Crystal	System	Functional	Wiberg bond order (WBO) of the silicon–carbon bond to the leaving group	IAO charge on the central Si atom [e]	IAO-derived partial atomic charge on the C being displaced [e]	WBI of the forming Si–F bond
the first transition state in the aqueous cleavage of the Si-C bond of Si(OSiH3)(OH)2-CH3 (a cluster model of a low-k organosilicate) by HF2⁻	3 further explicit waters, etchant at 1 mol/L, associative path; at this point: Si-F forms and H transfer	ωB97M-V/SMD//B3LYP-D4	0.80	1.82	-0.94	0.14